Calculated properties

* 4H-SiC [P63mc], Cl on C's site next to N on C's site, 4H polytype, charge -1, spin 1/2, on the hexagonal site of C and the hexagonal site of C, about C1 symmetry, nucleus: C with 4 Si at 1.84 to 1.90 Å, 1.84 Å from the atom with the most spin: HSE06 A(¹³C) principal value (smallest in magnitude) 26.8 MHz, middle principal component of the carbon-13 HFC tensor (ordered by magnitude) 27.1 MHz, largest-magnitude principal component of the carbon-13 HFC tensor 32.7 MHz, part of the ¹³C hyperfine constant a_iso due to core-electron spin polarization -0.21 MHz
* ferroelectric SrBi2Ta2O9, substitutional W impurity at the Sr site (WSr): r²SCAN shortest W–O bond length, q = +1 2.06 Å, W displacement from the ideal lattice site, charge state +1 1.12 Å, shortest W–O bond length, q = 0 2.06 Å, W displacement from the ideal lattice site, charge state 0 1.20 Å
* diffusion of the pair of substitutional C and a vacancy on Si sites along the (112)[1-10] symmetric tilt grain boundary in C11b WSi2: RPBE (remark: not checked against measurements) migration energy barrier in the [1-10] direction 3.50 eV, migration energy barrier in the [11-1] direction 2.54 eV, lowest-direction migration energy relative to bulk 0.76 eV, migration barrier in the easiest direction minus the bulk's, plus the segregation energy -2.48 eV
* oxygen vacancy in 1:2:4 amorphous Al-Sn-Zn oxide (Al:Sn:Zn cation ratio), Fermi level at the conduction band edge, relative to ½O2: r²SCAN (remark: a learned potential made the glass; not checked against measurements) formation energy spread (1σ) over sites at charge +2 0.74 eV, formation energy spread (1σ) over sites at charge 0 0.37 eV
* clean Nb(110), reaction WF6 → WF5* + F* (dissociative adsorption), A = 1.23 nm² per surface cell: RPBE//r²SCAN+rVV10 (remark: r2SCAN+rVV10 missed its lab check on barriers; a structure isn't fully relaxed; other bonds change too) activation barrier from the start of the path 0.10 eV, ΔETS with reactants at infinite separation as reference -0.95 eV, activation energy for the back reaction 2.10 eV
* nitrogen on the oxygen site with added hydrogen near the interface of a-HfO2 on a-In2O3, 2.3 Å from interface 1 on the amorphous In2O3 side: HSE06 (remark: one site in one model; includes a wider rearrangement of the stack; not checked against measurements) energy released on binding a free H atom, with the defect in charge state +2 both before and after 3.39 eV
* second transition state in the aqueous cleavage of the Ge-O bond of GeF3-OSi(OH)3 (a cluster model of a silicate of Ge) by acid hydrolysis with H3O⁺, 3 further explicit waters, etchant at 1 mol/L, associative path; at this point: Ge-O forms: ωB97M-V/SMD//B3LYP-D4 Ge–O(leaving group) Wiberg bond index 0.71, IAO net charge q(Ge) of the central atom 1.91 e, intrinsic atomic orbital (IAO) charge of the departing oxygen -0.98 e, WBI of the forming Ge–O bond 0.04
* amorphous oxide of Ga and Zn in the atomic ratio 1:2, O atom (bonded to 1 Ga and 3 Zn; 3.42 Å from the defect) at interstitial H (charge +1; as a hydroxyl; nearest metals Zn at 2.3 Å, Zn at 2.5 Å, Ga at 2.6 Å, Zn at 2.8 Å and Zn at 2.9 Å): HSE06 on r²SCAN geometries (remark: such values missed their lab check; a learned potential made the glass) ¹⁷O quadrupolar coupling constant C_Q -2.97 MHz
* clean (110) surface of AlSb, reaction Si2H6(g) → SiH3* + SiH3* (dissociative adsorption; SiH3 goes to the Sb atom and SiH3 to the Al atom) at two bonded surface atoms (bare Al and bare Sb), A = 1.61 nm² per surface cell: transition-state theory on rev-vdW-DF2//r²SCAN+rVV10 (remark: r2SCAN+rVV10 missed its lab check on barriers) log10 r (r in s⁻¹ per free site), from the gas phase at 1 Torr and 400 °C -4.4, log10 r (r in s⁻¹ per free site), from the gas phase at 1 Torr and 550 °C -3.2, log10 r (r in s⁻¹ per free site), from the gas phase at 1 Torr and 700 °C -2.4, log k (base 10, s⁻¹) referenced to the adsorbed state, T = 400 °C 2.6, log k (base 10, s⁻¹) referenced to the adsorbed state, T = 550 °C 4.5, log k (base 10, s⁻¹) referenced to the adsorbed state, T = 700 °C 5.7
* amorphous oxide of In and Ga in the atomic ratio 2:1, O atom (bonded to 2 In and 2 Ga; to 1 In and 2 Ga without the defect; 3.10 Å from the defect) at interstitial H (charge -1; as a hydroxyl; nearest metals In at 2.1 Å, In at 2.4 Å, In at 2.4 Å, In at 2.7 Å and In at 2.8 Å): r²SCAN (remark: such values missed their lab check; a learned potential made the glass; the structure isn't a minimum in HSE06; it may ionize in a larger cell; metals trap two of the electrons, and in HSE06 such forms are almost never as stable as charge +1) ¹⁷O quadrupolar coupling constant C_Q -4.59 MHz, electric field gradient asymmetry parameter 0.55
* SiO2 (amorphous, surface OH: 4.1 nm⁻²), band of the Si-O stretch of OH bonded to Si (mixed with the Si-O stretch of O bonded to Hf and Si; the higher in wavenumber of 2 such; one mode per cell) at the reacting site after the step O-H* + O-HfCl3* → (O)2HfCl2* + HCl (earlier: HfCl4 binds at O-H and loses Cl as HCl), in-plane cell area of 1.5 nm²: rev-vdW-DF2 (remark: not checked against measurements; one small patch, and a learned potential made the glass; the product may have lower forms) surface-normal component of the infrared intensity per cell 46 km/mol
* RhAl [Pm-3m], Ar at a vacancy trap on the Al sublattice: r²SCAN+rVV10 on rescaled r²SCAN geometries (remark: not checked against measurements; the small cell strains the interstitial, raising its energy) common logarithm of the vacancy content per matrix atom that puts half of the Ar in Ar–vacancy complexes at 100 °C -96.9, common logarithm of the vacancy content per matrix atom that puts half of the Ar in Ar–vacancy complexes at 400 °C -53.5, common logarithm of the vacancy content per matrix atom that puts half of the Ar in Ar–vacancy complexes at 800 °C -33.4
* β-phase Si3N4 (0001) surface with areal densities of 6.0 NH2/nm² and 6.0 NH/nm², band of the C-C stretch of CH3 bonded to C (mixed with the rock of CH3 bonded to C; the 2nd highest in wavenumber of 3 such; 2 modes per cell) at the reacting site after the step N-H* + Mo(NtBu)2(NMe2)2 → N-Mo(NtBu)2(NMe2)* + HNMe2, in-plane cell area of 1.5 nm²: r²SCAN+rVV10 (remark: not checked against measurements; the product may have lower forms) surface-normal component of the infrared intensity per cell 0.5 km/mol
* amorphous InGaZnO_x (In/Ga/Zn molar ratio 1/4/1), O atom (bonded to 3 Ga at 1.81 to 2.12 Å), no defects, quench #6: HSE06 on r²SCAN geometries (remark: such values missed their lab check; a learned potential made the glass) ¹⁷O quadrupolar coupling constant C_Q 5.19 MHz
* surface reaction SiClF_ads → SiF_ads + Cl_ads on tetragonal MoSi2(110) terminated by both Mo and Si atoms: rev-vdW-DF2 (remark: this method missed its lab check) intrinsic activation energy of the surface step, from the adsorbed reactant 0.16 eV
* CH on Se's site in free-standing monolayer PdSe2 (pentagonal): r²SCAN+rVV10 (remark: not checked against measurements) formation energy when neutral (from graphite, H2 gas and solid Se) 2.93 eV